DD-PBE0 on HSE06 geometries gives the Sr<sub>Hf</sub>–F<sub>O</sub> complex in m-HfO<sub>2</sub> (charge 0, spin 1/2, on the O site with 3 Hf at a mean 2.08 Å, about C1 symmetry, nucleus: Hf with 7 O at 2.04 to 2.23 Å, 3.08 Å from the atom with the most spin) (remark: this charge is never the stable one; the isotropic part lacks core polarization) a Hf-177 isotropic HFCC of -6.72 MHz and a ¹⁷⁷Hf dipolar HFC A<sub>dip</sub> (A∥ = A<sub>iso</sub> + 2A_dip) of -0.30 MHz.